Simulation summary

hydroxylated anatase TiO$_2$(001) at a terminal OH coverage of 4.7 nm⁻², F atom (bonded to 2 Ti of the surface) of reacted HF (split into F (on Ti) and H (on O)), coverage = 0.78/nm2 by r2SCAN+rVV10 (remark: the real surface's full reconstruction is left out; other products may be lower) → shortest F–Ti bond length to the surface 2.00 Å, F-Ti bond length to surface (max) 2.26 Å, z coordinate relative to the highest non-hydrogen atom of the slab without adsorbate -1.7 Å